Simulation summary

Calculations on the band of the antisymmetric Si-C stretch of CH3 bonded to Si (mixed with the skeletal bend at Si bonded to two C and two O; rock of CH3 bonded to Si; one mode per cell) at the reacting site after the step O-H* + O-SiMe2(NMe2)* → (O)2SiMe2* + HNMe2 (earlier: SiMe2(NMe2)2 binds at O-H and loses NMe2 as HNMe2) on amorphous SiO2 surface with 4.1 OH groups per nm² (cell area 1.5 nm²) with DFT (PBEsol) (remark: not checked against measurements; one small patch, and a learned potential made the glass; the product may have lower forms; rough, from few k-points) yield a sum of the two in-plane components of the infrared intensity per cell of 190 km/mol.
Calculations on the band of the Ge-H stretch of GeH bonded to three Si (one mode per cell) at the reacting site after the step GeH4(g) → GeH3* + H* (at neighbouring atoms of two dimers in one row (bare Ge and bare Ge)) on clean Si(001)-2×1 (2.4 nm² cell) with DFT (PBEsol) (remark: not checked against measurements; the product may have lower forms; rough, from few k-points) yield a sum of the two in-plane components of the infrared intensity per cell of 57 km/mol.
Calculations on the band of the bend of GeH bonded to two Ge (the lower in wavenumber of 2 such; one mode per cell) at the reacting site after the step GeH3* → GeH* + H2(g) (at two bonded surface atoms (Ge-GeH3 and Ge-H)) on Ge(110) with adsorbed H covering the rest of the surface (cell area 1.4 nm²) with DFT (PBEsol) (remark: not checked against measurements; the product may have lower forms) yield an integrated IR absorption intensity per cell, polarised along the surface normal of 0.2 km/mol.
Calculations on the band of the N-H stretch of hydrogen-bonded NH2 bonded to two Si (the higher in wavenumber of 2 such; one mode per cell) at the reacting site after the step N-H* + MoF6 → N-MoF5* + HF on β-Si3N4(0001) with 6.0 NH2 and 6.0 NH per nm² (1.5 nm² cell) with rev-vdW-DF2 (remark: not checked against measurements; the product may have lower forms) yield an integrated IR absorption intensity per cell, polarised along the surface normal of 140 km/mol.